{"formula": "PdAuAg", "sg": "No. 107", "xc": "DFT-r2SCAN", "lattice constant a [Å]": 2.859, "c lattice constant [Å]": 12.09, "mass density [g/cm3]": 13.82, "average nearest-neighbor distance ⟨dNN⟩ [Å]": 2.826}
{"formula": "ZrHf2S2Se4", "sg": "No. 5", "xc": "rVV10", "lattice constant a [Å]": 6.513, "unit cell dimension b [Å]": 11.28, "c lattice constant [Å]": 6.122, "mass density [g/cm3]": 6.115, "average nearest-neighbor distance ⟨dNN⟩ [Å]": 2.628, "∠(a, c) of the conventional cell [°]": 90.66}